PBEsol+DMFT gives VCr3Al5 (Imm2) a largest long-lived d-shell local moment in the paramagnetic state of 0.873 Bohr magnetons, a max. d-shell μ_inst of 2.210 Bohr magnetons and a QP mass enhancement of 1.783.
PBEsol+DMFT gives a neutral Si-on-Al antisite in Al2Fe5Si (Fmmm) (32-atom simulation cell) a largest long-lived d-shell local moment in the paramagnetic state of 2.126 Bohr magnetons and a max. d-shell μ_inst of 2.471 Bohr magnetons.
PBEsol+DMFT gives FeGa3Cu4S8 (C2) a largest long-lived d-shell local moment in the paramagnetic state of 3.217 Bohr magnetons and a max. d-shell μ_inst of 3.314 Bohr magnetons.
PBEsol+DMFT predicts that neutral H in an interstitial position in NiMnY2O6 (C2/m) (40-atom simulation cell) has a largest long-lived d-shell local moment in the paramagnetic state of 2.951 Bohr magnetons and a max. d-shell μ_inst of 3.139 Bohr magnetons.